Computed values

- MgGeN₂ in R3m, neutral interstitial Ge (Geᵢ), 28-atom cell, from the pure elements: MACE-MPA-0 (machine-learned potential) E_f 3.72 eV
- HfSiC2 in R3m, neutral Si-on-Hf antisite, 28-atom cell, from the pure elements: LDA (remark: doubtful: it includes the strain energy of another functional's geometry) E_f 0.61 eV
- ZrMoTe₄ in P2₁/m, neutral Te vacancy (V_Te) (site 1 of 4), 24-atom cell, from the pure elements: LDA (remark: doubtful: it includes the strain energy of another functional's geometry) E_f 3.38 eV
- BiSbSe₃, neutral Se vacancy (V_Se) (next to 3 Bi and 3 Sb) in a sheet, 35-atom cell, from the pure elements: PET-MAD-S 1.6 (machine-learned potential) E_f 1.98 eV
- Pb₃Ge₂Si in P3m1, neutral Ge-on-Pb antisite (Ge_Pb) (next to 1 Ge and 3 Si), 24-atom cell, from the pure elements: r²SCAN (remark: doubtful: it includes the strain energy of another functional's geometry) E_f -0.05 eV
- Zn₃SeTe₂ in P3m1, neutral Te vacancy (V_Te) (site 3 of 4), 36-atom cell, from the pure elements: r²SCAN E_f 3.44 eV
- MgGeSSe in R3m, neutral Se vacancy (V_Se), 28-atom cell, from the pure elements: GGA-PBEsol (remark: doubtful: it includes the strain energy of another functional's geometry) E_f 2.43 eV
- Nb in Im3̄m, neutral single vacancy (V_Nb), 32-atom cell, from the pure elements: ADP (force field) E_f 2.62 eV; vs measured: Nb (Im-3m): vacancy formation energy = 2.6 eV (monovacancy formation enthalpy, positron annihilation)
- CoFe in P21/m, neutral Fe vacancy, 32-atom cell, Fe-rich: r²SCAN E_f 2.15 eV
- GeAlAsSe in P4/mmm, neutral As-on-Se antisite (As_Se), 32-atom cell, from the pure elements: PET-OMAD-S (machine-learned potential) E_f 0.63 eV
- HfN in P6₃/mmc, neutral N vacancy (V_N), 36-atom cell, N-rich: GGA-PBEsol (remark: doubtful) E_f 3.83 eV
- NbTaTi₂Si₄ in Pmmm, neutral Ti vacancy (V_Ti) (next to 8 Si and 4 Ta), 32-atom cell, from the pure elements: r²SCAN E_f 2.23 eV
- tausonite (SrTiO₃), neutral Sr-on-Ti antisite (Sr_Ti), 40-atom cell, from the pure elements: SevenNet-0 (machine-learned potential) E_f 9.29 eV
- CdHgZnTe₃ in Imm2, neutral interstitial Te (Teᵢ), 30-atom cell, from the pure elements: PET-OMAD-S (machine-learned potential) E_f 1.61 eV
- ordered Si₀.₈₇₅Ge₀.₁₂₅ in P4̄3m, neutral Ge vacancy (V_Ge), 32-atom cell, Si-rich: GGA-PBE E_f 3.71 eV
- InAlO₃ in R32, neutral Al vacancy (V_Al), 40-atom cell, from the pure elements: SevenNet-0 (machine-learned potential) E_f 10.86 eV